{"formula": "MgPbCSe", "sg": "R3m", "case": "(11-20) surface, 3.9 Å film", "xc": "GGA-PBEsol", "IP [eV]": 5.16}
{"formula": "InAlPAs (11-20)", "sg": "#156", "case": "10.3-Å-thick slab", "xc": "GGA-PBE", "avg. NN distance rNN [Å]": 2.455, "geometric slab thickness excluding atomic radii [Å]": 9.084, "shortest interatomic distance [Å]": 2.336}
{"formula": "tin nitride", "sg": "#159", "case": "S-for-N substitution (site 4 of 4), 1 out of 16", "xc": "LAK", "remark": "doubtful: it includes the strain energy of another functional's geometry", "substitution energy E_sub [eV]": -0.01}
{"formula": "Fe3Co (0 1 0)", "sg": "#65", "case": "4.0-Å-thick slab", "xc": "GGA-PBE", "E_surf [J m⁻²]": 2.33}
{"formula": "tantalum disilicide", "sg": "#70", "xc": "LDA", "average DOS within approximately ±0.4 eV of the Fermi level [states/eV per atom]": 0.308}
{"formula": "dhcp Al", "sg": "P63/mmc", "case": "(0001) surface, 4.7 Å film", "xc": "SCAN", "work function [eV]": 4.15, "expt.": "Al (fcc, Fm-3m): work function = 4.2 eV (photoelectric)"}
{"formula": "CdZn2Se3", "sg": "P3m1", "xc": "PET-OMat-S+D3(BJ) (machine-learned potential)", "volume [Å³ per atom]": 24.6}
{"formula": "Zr4AuP", "sg": "P4/mcc", "xc": "GGA-PBE", "remark": "doubtful: it includes the strain energy of another functional's geometry", "formation energy from the elements [eV/atom]": -0.69}
{"formula": "Li2Fe2PAs", "sg": "P4mm", "case": "Mg substituting for Li (next to 4 As, 4 Fe and 1 P), 6.25% Mg", "xc": "GGA-PBEsol", "lattice parameter along the a axis [Å]": 3.719, "c lattice constant [Å]": 5.953, "⟨d⟩ from the doped site to its 9 NNs [Å]": 2.758, "volume change per atom [%]": 0.357}
{"formula": "titanium dioxide-II (0 1 0)", "case": "11.0-Å-thick slab", "xc": "HSE", "calculated min. direct gap [eV]": 4.121, "expt.": "bulk TiO2 (anatase, I41/amd): smallest direct gap = 3.5 eV"}
{"formula": "B33 ZrPt (0 0 1)", "case": "6.4-Å-thick slab", "xc": "GGA-PBEsol", "work function [eV]": 4.07}
{"formula": "HfZrSnSe6", "sg": "P3m1", "case": "Br substituting for Se (site 1 of 6), 1 in 24", "xc": "r²SCAN", "remark": "doubtful: it includes the strain energy of another functional's geometry", "substitution energy E_sub [eV]": -0.30}
{"formula": "Pt3Au", "sg": "#221", "xc": "EAM (force field)", "K0 [GPa]": 173}
{"formula": "TiNbSi4 (0 1 0)", "sg": "#38", "case": "7.0-Å-thick slab", "xc": "GGA-PBE", "remark": "doubtful: it includes the strain energy of another functional's geometry", "E_surf [J m⁻²]": 1.77}
{"formula": "Li4AuCuSb2", "sg": "#160", "xc": "HSE06+D3(BJ)", "calculated band-gap energy [eV]": 0.55}
{"formula": "ScGa2AlN4", "sg": "#111", "case": "C-for-N substitution, 6.25% C substitution", "xc": "GGA-PBEsol", "lattice parameter along the a axis [Å]": 4.590, "c lattice constant [Å]": 4.528, "⟨d⟩ from the doped site to its 4 NNs [Å]": 2.030, "volume change per atom [%]": 0.761}
{"formula": "ZrCuSiAs (1 0 0)", "sg": "#129", "case": "5.5-Å-thick slab", "xc": "PET-OMat-S (machine-learned potential)", "E_surf [J m⁻²]": 1.60}
{"formula": "wurtzite AlN", "sg": "P63mc", "case": "(11-20) surface, 6.2 Å film", "xc": "HSE06@PBE", "IP [eV]": 6.77, "expt.": "AlN (P63mc): ionisation energy = 9.5 eV (air-exposed epitaxial film, unchanged after sputter and anneal, synchrotron ARUPS)"}
{"formula": "PtHg2GaPb2", "sg": "#166", "case": "Ir-for-Pt substitution, 1 out of 4", "xc": "r2SCAN+rVV10", "remark": "doubtful: it includes the strain energy of another functional's geometry", "substitution energy E_sub [eV]": 1.10}
{"formula": "ordered Si1.5Ge0.5C (1 0 0)", "sg": "#44", "case": "9.6-Å-thick slab", "xc": "PET-OMAD-S (machine-learned potential)", "E_surf [J m⁻²]": 1.58}
{"formula": "In2Ga3P2Sb3", "sg": "#44", "xc": "LDA", "formation energy from the elements [eV/atom]": -0.16}
{"formula": "barium hydride", "sg": "#225", "case": "Sr-for-Ba substitution, 1 out of 16", "xc": "rSCAN", "remark": "doubtful: it includes the strain energy of another functional's geometry", "substitution energy E_sub [eV]": -0.07}
{"formula": "GaAlAsSb (11-20)", "sg": "#156", "case": "4.2-Å-thick slab", "xc": "r²SCAN", "IP [eV]": 5.64}
{"formula": "WMo2C3", "sg": "#187", "case": "vanadium-for-Mo substitution, 1 out of 8", "xc": "r²SCAN", "average DOS within approximately ±0.4 eV of the Fermi level [states/eV per atom]": 0.247}